First-principles data

mBEEF run on Li3Nb3Fe2OsSn3 (Imm2) finished: ΔH_mix relative to LiNbFeSn (F-43m) and LiNbOsSn (F-43m) = 6.324 meV per atom